Within TPSS, CuInTe2 [R3m, no. 160] is found to have a density of states within about 0.2 eV of the Fermi energy of 0.124 states/eV per atom.
Pd2RhAl [P4/mmm, no. 123] was studied in r2SCAN+SOC, where its density of states within about 0.2 eV of the Fermi energy equals 0.906 states/eV per atom.
MoAs2 [C2/m, no. 12] (+4.5% uniaxial strain along [001]) was studied in LDA, where its density of states within about 0.2 eV of the Fermi energy equals 0.326 states/eV per atom, its energy difference ΔE with respect to the unstrained lattice equals 22.79 meV per atom and its σ_uniaxial (tensile > 0) equals 10.10 GPa.
Mg3In [P63/mmc] (on the lattice of Ti3In) was studied in vdW-DF-cx, where its density of states within about 0.2 eV of the Fermi energy equals 0.397 states/eV per atom.